[r²SCAN] zinc-blende InP (F-43m), Cu on In's site, charge -2, atom: P with 1 Cu at 2.30 Å and 3 In at 2.53 to 2.54 Å, 2.3 Å from the defect: P Bader charge q (ground state) = -0.74 e, P Bader charge variation ΔQ with respect to the perfect lattice = 0.10 e
[r2SCAN on r2SCAN+rVV10 geometries] bare (111)-oriented copper surface, P atom (bonded to 4 O) of intact adsorbed PO(OMe)3, coverage = 1.14/nm2: ground-state q_Bader(P) = 3.72 e
[r2SCAN on r2SCAN+rVV10 geometries] OH-terminated amorphous SiO₂ (4.1 OH nm⁻²), P atom (in ClOP; bonded to O and Cl, and to 2 O of the surface) of the adsorbed product of the step O-H* + O-POCl2* → (O)2POCl* + HCl (earlier: POCl3 binds at O-H and loses Cl as HCl), coverage = 0.69/nm2 (remark: one small patch, and a learned potential made the glass; the surface is metastable, as it has a lower form; the product may have lower forms): ground-state q_Bader(P) = 3.57 e, Bader charge of P with the core hole (hole charge included) = 3.06 e, extra electrons in the adsorbate's Bader volumes with the core hole relative to the ground state (overestimate of charge transfer) = 0.58
[r²SCAN] zirconium silicide (ZrSi₂) (Cmcm), Pᵢ migration, kick-out ground state P_Si, highest-energy saddle point along [100], nearest neighbours of P: 5 Si, 2 Zr: q_Bader(P) = -1.79 e, QTAIM atomic basin volume of P = 18.1 Å³
[r2SCAN on r2SCAN+rVV10 geometries] HfO₂(001) (monoclinic, hydroxylated, bridging OH at 7.6 nm⁻²), P atom (bonded to 3 H, and to Hf of the surface) of intact adsorbed PH3, coverage = 0.95/nm2: ground-state q_Bader(P) = 1.46 e, Bader charge of P with the core hole (hole charge included) = 0.32 e, extra electrons in the adsorbate's Bader volumes with the core hole relative to the ground state (overestimate of charge transfer) = 0.18
[r²SCAN] excess P atom in non-crystalline Ru₈₀P₂₀, optimized from starting points in the largest free-volume pockets, avg. over sites (remark: a learned potential made the glass): P Bader charge in the transition state for the lowest-barrier migration hop = -0.11 e, Bader atomic volume of P at the saddle point of the lowest-barrier jump = 12.0 Å³, on-site magnetic moment of phosphorus at the saddle point of the lowest-activation-energy hop = 0 μB, minimum P–neighbour separation at the saddle point of the most facile hop = 2.25 Å
[r²SCAN] zinc-blende GaP (F-43m), (v_Ga + Si_Ga) complex, charge state -2: Bader atomic charge at a single P site (distance to defect centre: 1.1 Å) = -0.96 e, mean Bader charge on 2 P atoms at 2.9 Å from the defect centre = -0.67 e, mean Bader charge on 2 P atoms at 3.0 Å from the defect centre = -1.03 e, mean Bader charge on 2 Ga atoms at 3.2 Å from the defect centre = 0.78 e, mean Bader charge on 2 Ga atoms at 3.3 Å from the defect centre = 0.77 e, Bader atomic charge at a single P site (distance to defect centre: 3.8 Å) = -0.68 e